DFT results

| Crystal | System | Theory | Remark | Calculated mean energy of the majority-spin Mo d level in the gap (above the valence band edge) [eV] | Calculated bottom of the majority-spin Mo d level in the gap (above the valence band edge) [eV] | Calculated top of the majority-spin Mo d level in the gap (above the valence band edge) [eV] | Filling of the majority-spin Mo d level in the gap [%] | Share on Mo of the majority-spin Mo d level in the gap [%] |
|---|---|---|---|---|---|---|---|---|
| molybdenum-doped Ga2O3 in the α (R-3c) phase (Mo on 6.25% of Ga sites, 2.6×10²¹ Mo atoms per cm³) | neutral dopants on a regular lattice, r2SCAN cell of the dopant-free crystal, SOC off | DFT-r2SCAN | not checked against measurements | 2.82 | 2.76 | 2.95 | 100 | 79 |
| Mo-substituted α-Ga2O3 (R-3c, 1.56% Mo on the Ga site, 6.5×10²⁰ cm⁻³) | neutral dopants on a regular lattice, r2SCAN cell of the dopant-free crystal, SOC off | TASK on r2SCAN geometries | not checked against measurements | 2.94 | 2.91 | 3.01 | 100 | 79 |